Calculated properties

r2SCAN+rVV10 predicts that a film of Pt(111) (Fm3̄m) on LaMg(111) (Pm3̄m) has a work of separation W_sep of 4.22 J/m2, a shortest interfacial contact distance of 2.70 Å and a work function of the film minus that of the substrate of 3.34 eV.
r2SCAN+rVV10 predicts that a film of CuBSe₂(110) (I4̄2d) on SrO(100) (Fm3̄m) has a work of separation W_sep of 0.306 J/m2, a shortest interfacial contact distance of 3.10 Å and an interface dipole of 0.428 eV.